HSE06 at r2SCAN's lattice predicts that P on Si's site next to interstitial O in α-quartz SiO2 (P3221) (charge +1, C1 symmetry) has a mean distance from P to 4 O neighbours (for the defect's P) of 1.532 Å and a bond length O-O (at the defect) of 1.430 Å.
PBEsol at r2SCAN's lattice gives P on Zn's site in wurtzite ZnO (P63mc) (charge +3, C3v symmetry) (remark: further local modes may be missing) a mean distance from P to 4 O neighbours (for the defect's P) of 1.581 Å.
HSE06 at r2SCAN's lattice predicts that a complex of a hafnium-site vacancy and phosphorus replacing silicon (V$_{\mathrm{Hf}}$–P$_{\mathrm{Si}}$) in hafnon (hafnium silicate) (q = -1, point group C1) (remark: further local modes may be missing) has a mean distance from P to 4 O neighbours (for the defect's P) of 1.538 Å and a bond length O-O (at the defect) of 1.449 Å.